DFT results

1. a free-standing (100) film of 6 cation layers cut from polar orthorhombic (Pca21) ZrO2, polar axis c, with 1 NH3 taken up on each face per 26 Å² cell: r2SCAN+rVV10 (remark: not checked against measurements; the bare film is only metastable) energy change from the bare film (per NH3 taken up, negative if favorable) -1.267 eV
2. slab model of the orthorhombic Pca21 HfO2 (011) surface (free-standing, 8 cation layers), polar axis along c, N substituted for O on the positive face and F for O on the negative face, 1 of each per 37 Å² cell: one-shot HSE06 on r2SCAN+rVV10 orbitals and geometries (remark: not checked against measurements; the bare film is only metastable) energy change from the bare film (per pair of charges put on the faces, taking up HF and NH3 and giving off H2O, negative if favorable) -0.112 eV, change in ionisation energy from the bare film (from the bulk band edge, mean of both faces) 0.19 eV
3. a free-standing (001) film of 8 cation layers cut from polar orthorhombic (Pca21) Hf0.5Zr0.5O2, polar axis c, Hf and Zr in alternate planes, with 1 × (OH⁻ added on the positive face and H⁺ added on the negative face) per 26 Å² cell: PBEsol on r2SCAN+rVV10 geometries (remark: not checked against measurements; rough, as the bare film leaves this phase) energy change from the bare film (per pair of charges put on the faces, taking up H2O, negative if favorable) -0.649 eV